| compound | method | remark | shortest adsorbate-to-substrate C–Si bond distance [Å] | shortest adsorbate-to-substrate C–Co bond distance [Å] | shortest adsorbate-to-substrate O–Si bond distance [Å] | r_max(C–C), adsorbate-internal bonds [Å] | C–O bond length in the adsorbate [Å] |
|---|---|---|---|---|---|---|---|
| adsorbed CH₃C(O)CHCC on Si-terminated CoSi₂(111) | rev-vdW-DF2 | the surface itself rearranges | 1.84 | 1.98 | 1.70 | 1.49 | 1.36 |